At the DFT (PBEsol) level, a (001)-oriented surface of Ni2AuSn intermetallic in Cmcm, no. 63 (8.6 Å thick film) shows a work function φ of 4.8 eV.
At the DFT (PBE) level, a (100)-oriented surface of iridium palladium nickel germanide (IrPd2NiGe2) in P4/nmm, no. 129 (3.7 Å thick film) shows a work function φ of 4.9 eV.
According to DFT (PBEsol), a (001)-oriented surface of PdAuSn6Bi2 intermetallic in P2, no. 3 (17.6 Å thick film) has a work function φ of 4.1 eV.
According to DFT (PBE), C49-TiSi2(001) (8.9 Å thick film) has a work function φ of 4.5 eV. In experiments on TiSi2 (Fddd), the work function is 3.95 eV.
According to PBEsol+D3(BJ), the (100) surface of Ga2AlNAs2 in I-4m2 (5.7 Å film) has a work function φ of 4.8 eV.
According to DFT (PBE), the (110) surface of TiGeSi in F222 (4.3 Å film) has a work function φ of 3.8 eV.
At the r2SCAN meta-GGA level, a thin (111)-oriented layer of Pt3Zn intermetallic (t ≈ 9 Å, outermost Zn atoms replaced with Al) shows a work function φ of 5.2 eV.
At the r2SCAN meta-GGA level, a Sb-on-Sn substitution (Sb_{Sn}) (next to 5 S and 1 Se) in a sheet of TiSn3S7Se (Sb doping level: 16.7%) shows a work function φ of 5.9 eV.
At the DFT (PBEsol) level, the (010) surface of CuAl3 in C2/m (8.4 Å film) shows a work function φ of 4.1 eV.
According to DFT (PBE), a (001)-oriented surface of palladium platinum telluride (PdPtTe2) in C2/m, no. 12 (13.6 Å thick film) has a work function φ of 4.8 eV.
At the DFT (PBEsol) level, the (101) surface of RuSn2 in I4/mcm (6.4 Å film) shows a work function φ of 4.5 eV.
According to r2SCAN meta-GGA, the (0001) surface of Sc3Al in P63/mmc (9.9 Å film) has a work function φ of 3.7 eV.